Compound  Symmetry  System  Method  Remark  Result
lithium niobate-type magnesium titanate  -  sodium substitutional on titanium (NaTi), 1 out of 8  r2SCAN  -  lattice constant a 5.101 Å; lattice constant c 13.99 Å; mean distance from the doped site to its 3 nearest neighbours 2.232 Å; change in volume per atom 3.129 %
ScGa5N6  P3m1  -  HSE06  -  lattice constant a 3.231 Å; lattice constant c 15.75 Å
Ag2TeSe4  Pbam, no. 55  phosphorus substitutional on selenium (PSe) (2-fold site), 1 out of 16  r2SCAN  doubtful: the cells may differ in a second way, such as a distortion that only some of them made, so their differences needn't come from the stated change  lattice constant a 6.111 Å; lattice constant b 14.64 Å; lattice constant c 3.925 Å; change in volume per atom 0.010 %
Na12P4SbSe15  R3m, no. 160  -  r2SCAN  -  lattice constant a 10.24 Å; lattice constant c 26.21 Å
V5Mo  Cmmm, no. 65  -  r2SCAN  -  lattice constant a 4.250 Å; lattice constant b 12.82 Å; lattice constant c 3.011 Å; density 7.097 g/cm³; mean distance to the nearest neighbour 2.567 Å; shortest distance between two atoms 2.549 Å
alumina  Pbcn, no. 60  mercury substitutional on aluminum (HgAl), 1 out of 16  HSE06  -  lattice constant a 7.124 Å; lattice constant b 4.839 Å; lattice constant c 4.979 Å; mean distance from the doped site to its 6 nearest neighbours 2.182 Å; change in volume per atom 3.738 %
LaAgGeTe3  P21/m  -  r2SCAN  -  lattice constant a 8.843 Å; lattice constant b 4.329 Å; lattice constant c 9.687 Å
CdHg3S2Te2  Amm2  -  PBEsol  -  lattice constant a 4.382 Å; lattice constant b 8.759 Å; lattice constant c 12.34 Å
barium disilicide  P6/mmm, no. 191  zinc substitutional on silicon (ZnSi), 1 out of 24  r2SCAN  -  lattice constant a 4.112 Å; lattice constant c 5.162 Å; mean distance from the doped site to its 3 nearest neighbours 2.391 Å; change in volume per atom 0.708 %
D022 tantalum trialuminide  I4/mmm, no. 139  gold substitutional on tantalum (AuTa), 1 out of 9  r2SCAN  -  lattice constant a 3.870 Å; lattice constant c 8.413 Å; mean distance from the doped site to its 12 nearest neighbours 2.834 Å; change in volume per atom 0.676 %
ε-molybdenum trioxide  -  gallium substitutional on molybdenum (GaMo), 1 out of 8  r2SCAN+rVV10  -  lattice constant a 3.961 Å; lattice constant b 3.671 Å; lattice constant c 7.112 Å; mean distance from the doped site to its 4 nearest neighbours 1.907 Å; change in volume per atom 2.102 %
In2S2Se  -  sheet  r2SCAN  -  lattice constant a 3.864 Å; height between the outermost atoms 6.177 Å
chalcopyrite CdSnAs2  I-42d  Pb substituting for Sn, 1 in 10  r2SCAN  -  lattice constant a 6.162 Å; lattice constant c 12.04 Å; mean distance from the doped site to its 4 nearest neighbours 2.714 Å; change in volume per atom 0.551 %
EuCdSn  P63mc  -  PBEsol  -  lattice constant a 4.887 Å; lattice constant c 7.591 Å; density 8.105 g/cm³; mean distance to the nearest neighbour 2.999 Å; shortest distance between two atoms 2.889 Å
beta-gallium nitride  -  fluorine substitutional on nitrogen (FN), 1 out of 16  r2SCAN  -  lattice constant a 4.523 Å; mean distance from the doped site to its 4 nearest neighbours 2.239 Å; change in volume per atom 1.642 %
Zn2OS  I-42d, no. 122  chlorine substitutional on oxygen (ClO), 1 out of 10  r2SCAN  -  lattice constant a 5.013 Å; lattice constant c 10.09 Å; mean distance from the doped site to its 4 nearest neighbours 2.489 Å; change in volume per atom 4.097 %
NiTl2OsO6  Fm-3m  Cr substituting for Ni, 1 in 4  r2SCAN  not the ground state  lattice constant a 7.902 Å; mean distance from the doped site to its 6 nearest neighbours 2.031 Å; change in volume per atom -0.865 %
Mg5Rh2Pt  Pbam, no. 55  cobalt substitutional on platinum (CoPt), 1 out of 4  r2SCAN  -  lattice constant a 5.490 Å; lattice constant b 10.73 Å; lattice constant c 4.363 Å; mean distance from the doped site to its 8 nearest neighbours 2.616 Å; change in volume per atom -0.880 %
ScBiO4  Cmmm, no. 65  cadmium substitutional on scandium (CdSc), 1 out of 4  r2SCAN  -  lattice constant a 6.777 Å; lattice constant b 7.026 Å; lattice constant c 3.309 Å; mean distance from the doped site to its 6 nearest neighbours 2.205 Å; change in volume per atom 1.945 %
MgMoIr2  P4/mmm, no. 123  ruthenium substitutional on iridium (RuIr), 1 out of 16  r2SCAN  -  lattice constant a 2.866 Å; lattice constant c 7.251 Å; mean distance from the doped site to its 12 nearest neighbours 2.764 Å; change in volume per atom -0.012 %
RhPt8Al2  C2/m, no. 12  -  r2SCAN  -  lattice constant a 13.96 Å; lattice constant b 3.925 Å; lattice constant c 6.236 Å; density 17.50 g/cm³; mean distance to the nearest neighbour 2.618 Å; β of the conventional cell 107.5 °
Sr2Rh3AgSb4  P-4m2, no. 115  -  r2SCAN  -  lattice constant a 4.645 Å; lattice constant c 10.62 Å
NbIrCo  P63/mmc, no. 194  -  r2SCAN  -  lattice constant a 4.233 Å; lattice constant c 5.348 Å; density 13.77 g/cm³; mean distance to the nearest neighbour 2.521 Å; shortest distance between two atoms 2.444 Å
GeSi4  I-4m2  P substituting for Ge, 1 in 10  r2SCAN  -  lattice constant a 3.868 Å; lattice constant c 27.35 Å; mean distance from the doped site to its 4 nearest neighbours 2.343 Å; change in volume per atom -0.750 %